First-principles data

* B27-titanium monoboride, +1.5% strain applied along the [100] axis: AM05 electronic density of states near the Fermi level (within about 0.2 eV) 0.507 states/eV per atom
* Al4N2AsSb in Pmm2: GGA-PBEsol electronic density of states near the Fermi level (within about 0.2 eV) 0.225 states/eV per atom
* merenskyite (palladium ditelluride): GGA-PBEsol electronic density of states near the Fermi level (within about 0.2 eV) 0.511 states/eV per atom, Fermi velocity averaged over the Fermi surface 6.376 10⁵ m/s
* Bi1 La3 Se2 in P-3m1, no. 164, under 0.5 GPa pressure: HSE electronic density of states near the Fermi level (within about 0.2 eV) 0.361 states/eV per atom
* Al1 Bi2 Mn1 O6 in R3, no. 146: r²SCAN electronic density of states near the Fermi level (within about 0.2 eV) 0.300 states/eV per atom, spin polarisation near the Fermi level 100 %, highest spin magnetic moment among all atomic sites 3.529 μB
* Cu3Au-type TiIr3, under 4 GPa pressure: MS-B86bl electronic density of states near the Fermi level (within about 0.2 eV) 0.647 states/eV per atom, Fermi velocity averaged over the Fermi surface 4.921 10⁵ m/s
* Ag3 Co3 Mo2 in Amm2, no. 38, +3% strain applied along the [010] axis: WC electronic density of states near the Fermi level (within about 0.2 eV) 1.159 states/eV per atom, highest spin magnetic moment among all atomic sites 0.000 μB
* Al2 Co1 Mn1 Pt2 Ti2 in P-4m2, no. 115: HISS electronic density of states near the Fermi level (within about 0.2 eV) 0.045 states/eV per atom, spin polarisation near the Fermi level 94.79 %, highest spin magnetic moment among all atomic sites 1.863 μB
* N4 Nb1 Ru1 Ti2 in P-6m2, no. 187: MS-PBEl electronic density of states near the Fermi level (within about 0.2 eV) 0.471 states/eV per atom
* Co2 Mn1 Pt5 in Cmmm, no. 65: GGA-PBEsol electronic density of states near the Fermi level (within about 0.2 eV) 1.043 states/eV per atom, spin polarisation near the Fermi level -5.21 %, highest spin magnetic moment among all atomic sites 3.493 μB
* Nb1 V5 in Cmmm, no. 65, (001) in-plane biaxial strain of -0.5%: r²SCAN electronic density of states near the Fermi level (within about 0.2 eV) 1.610 states/eV per atom, strain energy Es 0.605 meV per atom, avg. in-plane stress (+ = tension) -1.319 GPa
* Ti2Mn2Pd2AlGe in P-4m2: GGA-PBEsol electronic density of states near the Fermi level (within about 0.2 eV) 0.697 states/eV per atom